transition-state theory on r2SCAN+rVV10 (no better than guessing on published processes) predicts that the initial uptake of MoCl5 after the inhibitor 3-hexyne (100 Pa; a full layer wherever it stays) on adsorbate-free Mo(110) paired with hydroxylated monoclinic-phase ZrO2(-111) bearing 4.5 bridging OH per square nanometre (at 10 Pa precursor) (remark: this method missed its lab check on sticking probabilities; first steps on ideal surfaces, not a film's selectivity; the limits are for a further step that takes 1 s or no time; this approach missed its lab check on selectivity; uptake on Mo(110) is rough; uptake on ZrO2 is rough) has a lower estimate of log10 of the relative uptake rate, Mo(110) vs. ZrO2, at T = 400 °C of -2.4, a lower estimate of log10 of the relative uptake rate, Mo(110) vs. ZrO2, at T = 550 °C of -5.2, an orders of magnitude by which uptake on Mo(110) is faster than on ZrO2 at 400 °C, upper limit of 0.0 and an orders of magnitude by which uptake on Mo(110) is faster than on ZrO2 at 550 °C, upper limit of 0.0.